RuWO4(010) slab in Cmmm, orthorhombic, 3.4 Å film by DFT-PBE -> DOS within ~0.2 eV of EF 1.076 states/eV per atom
ordered Ge0.125Si0.875 in R3m, rhombohedral, N on the Ge site (N_Ge), 1 in 4 by PET-OMat-S (machine-learned potential) -> ΔE_sub 1.22 eV
ordered Sc0.75Al0.25N in Pmmm, orthorhombic, under +0.75% of biaxial strain in the (100) plane ({110} on the underlying cubic axes) by LAK -> calculated widest DOS gap near the Fermi level EF 0.950 eV, calculated HOMO-LUMO gap 0.950 eV
defect chalcopyrite ZnGa2S4 in I-4, neutral Ga vacancy (site 2 of 2), 35-atom cell, from the pure elements by MACE-MPA-0 (machine-learned potential) -> formation energy 5.35 eV
wurtzite CdS in P63mc, (11-20) surface, 4.1 Å film by PBE+D3 -> electron affinity (EA) 3.60 eV [expt.: CdS (P63mc): electron affinity 4.5 eV]
GeSi13 in R3m, rhombohedral, neutral Si vacancy (V_Si) (site 3 of 13), 42-atom cell, Si-rich by MACE-MPA-0 (machine-learned potential) -> formation energy 2.67 eV
AlGa2P2Sb in Imm2, orthorhombic, Pb on the Ga site (Pb_Ga) (next to 2 P and 2 Sb), under -2.25% of biaxial strain in the (001) plane ({001} on the underlying tetragonal axes), 1 in 10 by SevenNet-l3i5+D3(BJ) (machine-learned potential) -> ΔE_sub 1.28 eV
NbWS4 in P-6m2 by DFT-PBE -> DOS within ~0.4 eV of EF 0.358 states/eV per atom
Ga4Te2SeS in P3m1, trigonal, neutral Te vacancy (V_Te) (site 1 of 2), 32-atom cell by HSE06@PBE -> calculated widest DOS gap near the Fermi level EF 0.469 eV, calculated HOMO-LUMO gap 0.469 eV
MgHg2STe2(100) slab in Imm2, orthorhombic, 8.9 Å film by DFT-PBEsol -> surface energy γ 0.26 J m⁻²
NiCo2FeB4 in Amm2, orthorhombic, neutral B vacancy (V_B) (next to 2 B, 4 Co and 3 Ni), 24-atom cell by DFT-r2SCAN (remark: doubtful) -> DOS within ~0.4 eV of EF 0.436 states/eV per atom, spin polarization near EF -9.47 %, M_tot per cell 0.705 Bohr magnetons, maximum local spin moment 1.387 Bohr magnetons
BST50 in Cm, monoclinic, neutral interstitial O (O_i), 30-atom cell, from the pure elements by MACE-MPA-0+D3(BJ) (machine-learned potential) -> formation energy 1.58 eV
ZnPS3 in C2/m, monoclinic, two-dimensional crystal, 3 layers by PBE+D3(BJ) -> conduction-band effective mass 0.24 m0
ordered Hf0.4Zr0.6N(100) slab in C2/m, monoclinic, 18.5 Å film by DFT-PBEsol -> surface energy γ 2.90 J m⁻²
Si2CGe in Cm, monoclinic, neutral C vacancy (V_C) (site 1 of 3), 36-atom cell, from the pure elements by DFT (LDA) (remark: doubtful) -> formation energy -0.57 eV
HfSnO4 in Cmmm, orthorhombic, Si on the Hf site (Si_Hf), 1 in 4 by PET-MAD-S 1.6 (machine-learned potential) -> ΔE_sub 4.03 eV